DFT results

trigonal Nb2N (P-31m), Rh_Nb defect, chemical-potential range limited by precipitation of the pure elements or by vacancies forming spontaneously, without other compounds as competing phases | RPBE on r2SCAN geometries (remark: not checked against measurements) | solution energy of Rh under Nb-rich conditions, relative to bulk Rh: 2.01 eV | solution energy of Rh under N-rich conditions, relative to bulk Rh: 0.79 eV
cubic Au (Fm-3m), C bound to a monovacancy, C with 5 neighboring Au, incl. vacancy formation, μ_C from diamond | r2SCAN+rVV10 on rescaled r2SCAN geometries (remark: not checked against measurements) | dissolution energy neglecting zero-point vibrations: 4.72 eV
excess Pt atom in non-crystalline Si2N2O, charge q = +3, EF − E_VBM = Eg/2, mean of the per-cell minimum-energy sites | PBEsol on r2SCAN geometries (remark: not checked against measurements; a learned potential made the glass; charge or spin leaves the guest in some cells; the guest binds to a flaw of the glass in some cells) | solution energy with respect to elemental bulk Pt: 7.96 eV | E_sol (ref. free Pt atom): 1.55 eV
excess Li atom in non-crystalline Cu50Zr50, largest-void insertion with ionic relaxation, mean of the per-site values | PBEsol on r2SCAN geometries (remark: not checked against measurements; a learned potential made the glass) | solution energy with respect to elemental bulk Li: 0.74 eV | saddle-point solution energy of the lowest-barrier hop vs. bulk Li: 1.41 eV
cubic W (Pm-3n), S_i defect, lowest-energy site, S coordinated by 5 W, S from H2S with H2 released | r2SCAN+rVV10 on rescaled r2SCAN geometries (remark: not checked against measurements) | dissolution energy neglecting zero-point vibrations: 4.07 eV | solution energy with zero-point vibrational energy (ZPVE) evaluated at the r2SCAN level: 4.02 eV
cubic RuSi (Pm-3m), Pd_Si defect | r²SCAN (remark: not checked against measurements; may not be converged with the cell's size) | Pd impurity formation energy, referenced to bulk Pd and bulk Si: 1.70 eV
RhSi (Pnma), Sc on Rh's site, rich limits set by the pure elements or spontaneous vacancies, ignoring other compounds | optB86b-vdW on r2SCAN geometries (remark: not checked against measurements) | solution energy of Sc under Rh-rich conditions, relative to bulk Sc: 1.03 eV | solution energy of Sc under Si-rich conditions, relative to bulk Sc: -0.53 eV
Pd2Si (P-62m), Y on Si's site, the lowest of the inequivalent sites, rich limits set by the pure elements or spontaneous vacancies, ignoring other compounds | optB86b-vdW on r2SCAN geometries (remark: not checked against measurements) | solution energy of Y under Pd-rich conditions, relative to bulk Y: -1.85 eV | solution energy of Y under Si-rich conditions, relative to bulk Y: 0.17 eV
orthorhombic TiSi2 (Fddd), vanadium-for-Si substitution, chemical-potential range limited by precipitation of the pure elements or by vacancies forming spontaneously, without other compounds as competing phases | RPBE on r2SCAN geometries (remark: not checked against measurements) | solution energy of V under Ti-rich conditions, relative to bulk V: 0.39 eV | solution energy of V under Si-rich conditions, relative to bulk V: 1.16 eV
sp²-bonded amorphous BN with a single Y interstitial, charge q = +3, EF − E_VBM = Eg/2, mean of the per-cell minimum-energy sites | r2SCAN+rVV10 on r2SCAN geometries (remark: not checked against measurements; the glass is a bond-switching model; the glass settled further in some cells) | solution energy with respect to elemental bulk Y: -0.66 eV | E_sol (ref. free Y atom): -5.00 eV
hexagonal TaB2 (P6/mmm), Fe_B defect | PBEsol on r2SCAN geometries (remark: not checked against measurements) | Fe impurity formation energy, referenced to bulk Fe and bulk B: 0.14 eV
tetragonal TiTaN2 (I41/amd), Rh_i defect, ordered alloy | PBEsol on r2SCAN geometries (remark: not checked against measurements) | Rh defect formation energy (reference: elemental bulk Rh): 8.16 eV
tetragonal Mo2N (I41/amd), Y_Mo defect | RPBE on r2SCAN geometries (remark: not checked against measurements; the host's order may not be its lowest; the perfect host can distort, which makes this less sure; may not be converged with the cell's size) | Y impurity formation energy, referenced to bulk Y and bulk Mo: -1.10 eV
excess Ru atom in non-crystalline GeSe, total cell charge 0, mean over cells of the lowest-energy site | r2SCAN+rVV10 on r2SCAN geometries (remark: not checked against measurements; a learned potential made the glass) | solution energy with respect to elemental bulk Ru: -0.58 eV | E_sol (ref. free Ru atom): -7.25 eV
hexagonal TiB2 (P6/mmm), Re_i defect | r²SCAN (remark: not checked against measurements; may not be converged with the cell's size; it pushes an atom of B off its site) | Re defect formation energy (reference: elemental bulk Re): 12.99 eV
added Ni atom in a-SiCN:H (H content 21 at.%), total cell charge 0, mean over cells of the lowest-energy site | r2SCAN+rVV10 on r2SCAN geometries (remark: not checked against measurements; the glass is a bond-switching model; the guest binds to a flaw of the glass in some cells; the glass settled further in some cells) | solution energy with respect to elemental bulk Ni: 0.35 eV | E_sol (ref. free Ni atom): -4.50 eV
cubic HfC (Fm-3m), Ti_i defect | r²SCAN (remark: not checked against measurements) | Ti defect formation energy (reference: elemental bulk Ti): 7.03 eV
hexagonal WC (P-6m2), Be_W defect | RPBE on r2SCAN geometries (remark: not checked against measurements; may not be converged with the cell's size) | Be impurity formation energy, referenced to bulk Be and bulk W: 4.36 eV
a-SiO2 with a low mass density, one NO molecule, lowest-energy interstitial site of one cell, centre 3.03 Å from the nearest pristine host atom, shortest contact with the host N···O 2.90 Å | rev-vdW-DF2 on r2SCAN+rVV10 geometries (remark: not checked against measurements; the glass is a bond-switching model; the search can miss sites where the gas takes an electron or reacts) | E_sol (vs. free gas, < 0 if bound): -0.24 eV
hexagonal HfB2 (P6/mmm), Mn_Hf defect | RPBE on r2SCAN geometries (remark: not checked against measurements; may not be converged with the cell's size) | Mn impurity formation energy, referenced to bulk Mn and bulk Hf: 2.97 eV
tetragonal Ru2Al3 (I4/mmm), Ar_i defect, lowest-energy site, Ar coordinated by 2 Al and 4 Ru, host Al atoms pushed off their lattice sites, referenced to Ar gas | r²SCAN (remark: not checked against measurements; the small cell strains the interstitial, raising its energy) | dissolution energy neglecting zero-point vibrations: 11.12 eV | zero-point-corrected energy of solution ΔE_sol: 11.17 eV
TaSi2 (P6222), C trapped at a vacancy of Si, C next to 5 Si and 5 Ta, including the vacancy's formation, C taken from diamond, removed Si referred to the pure element | r2SCAN+rVV10 on rescaled r2SCAN geometries (remark: not checked against measurements) | dissolution energy neglecting zero-point vibrations: 3.45 eV
tetragonal MoSi2 (I4/mmm), Ca_Mo defect, chemical-potential range limited by precipitation of the pure elements or by vacancies forming spontaneously, without other compounds as competing phases | optB86b-vdW on r2SCAN geometries (remark: not checked against measurements; may not be converged with the cell's size) | solution energy of Ca under Mo-rich conditions, relative to bulk Ca: 4.04 eV | solution energy of Ca under Si-rich conditions, relative to bulk Ca: 2.66 eV
tetragonal IrO2 (P42/mnm), Cr_Ir defect, chemical-potential range limited by precipitation of the pure elements or by vacancies forming spontaneously, without other compounds as competing phases | optB86b-vdW on r2SCAN geometries (remark: not checked against measurements) | solution energy of Cr under Ir-rich conditions, relative to bulk Cr: -3.36 eV | solution energy of Cr under O-rich conditions, relative to bulk Cr: -6.20 eV